DFT-PBEsol run on PbSiS4 (space group I-4), at 3 GPa finished: change in volume = -12.55 %
DFT-PBE run on MgZnNI (space group R3m), at 4 GPa finished: change in volume = -5.640 %
DFT-PBEsol run on CuLi2Cl3 (space group No. 164), at 9 GPa finished: change in volume = -13.32 %
DFT-PBE run on MnAuCs2Cl6 (space group No. 164), at 6 GPa finished: change in volume = -20.77 %
DFT-PBEsol run on hexagonal close-packed osmium, at 5 GPa finished: change in volume = -1.095 %
DFT-PBE run on BaMnSb2 (space group I4/mmm), at 0.5 GPa finished: change in volume = -1.292 %
PBE+D3(BJ) run on InGa3Se2S2 (space group P3m1), at 1 GPa finished: change in volume = -2.950 %
DFT-PBE run on manganese monosulfide (space group No. 194), at 6 GPa finished: change in volume = -12.53 %
DFT-PBEsol run on Sn3Cu2Ni6Pd (space group No. 164), at 6 GPa finished: change in volume = -3.090 %
DFT (LDA) run on LiCa2LaTi4O12 (space group I4/mmm), at 8 GPa finished: change in volume = -3.553 %
DFT-r2SCAN run on ordered W0.5Mo0.5O3 (space group No. 123), at 6 GPa finished: change in volume = -2.314 %
DFT-r2SCAN run on hcp rhenium, at 2.5 GPa finished: change in volume = -0.611 %
rVV10 run on Sn4C9Si3 (space group P3m1), at 4 GPa finished: change in volume = -4.660 %
DFT-PBEsol run on Pd6PtCo7 (space group No. 123), at 8 GPa finished: change in volume = -3.385 %
rev-vdW-DF2 run on ScInAsCl (space group No. 160), at 8 GPa finished: change in volume = -20.11 %
DFT-PBEsol run on Ga3Sc2YN6 (space group No. 156), at 9 GPa finished: change in volume = -3.941 %
DFT-PBE run on vanadium dioxide (space group No. 87), at 10 GPa finished: change in volume = -8.327 %
DFT-PBEsol run on In2Ga3P5 (space group R3m), at 2 GPa finished: change in volume = -2.469 %
DFT-PBEsol run on rhombohedral lanthanum aluminum oxide (space group No. 167), at 3 GPa finished: change in volume = -1.469 %
DFT-PBEsol run on VMoN2 (space group P4/mmm), at 3 GPa finished: change in volume = -0.880 %
DFT-PBEsol run on Sn3Ag5Ni4 (space group No. 156), at 1.5 GPa finished: change in volume = -1.119 %
DFT-r2SCAN run on ordered In0.25Ga0.25Al0.5N (space group No. 187), at 2 GPa finished: change in volume = -1.123 %
DFT-r2SCAN run on ordered W0.375Mo0.625N (space group No. 187), at 4 GPa finished: change in volume = -1.031 %
DFT-PBE run on Zr2LaNaO6 (space group No. 123), at 8 GPa finished: change in volume = -4.542 %
DFT-r2SCAN run on titanium orthosilicate (space group No. 164), at 6 GPa finished: change in volume = -4.594 %
DFT-PBEsol run on BaAl4 (space group I4/mmm), at 4 GPa finished: change in volume = -6.274 %
PBE+D3(BJ) run on VYN2Br2 (space group No. 160), at 0.5 GPa finished: change in volume = -1.263 %
DFT-PBEsol run on Ga2Mg4O7 (space group No. 194), at 16 GPa finished: change in volume = -8.598 %
DFT-PBEsol run on MoVTiN3 (space group No. 156), at 2 GPa finished: change in volume = -0.584 %
rVV10 run on Al2NCl (space group No. 156), at 8 GPa finished: change in volume = -16.48 %
DFT-PBEsol run on tantalum(V) oxide (space group No. 139), at 2.5 GPa finished: change in volume = -1.643 %
DFT-PBEsol run on GeSi2O6 (space group No. 21), at 9 GPa finished: change in volume = -7.479 %